Calculated properties

Task: estimate the HSE03 result for Mg2Zn2SiGeO8 in Cm (remark: doubtful: it includes the strain energy of another functional's geometry).
Answer: MgZnSiO4–MgZnGeO4 mixing energy (Cm endmembers as reference) 1.392 meV/atom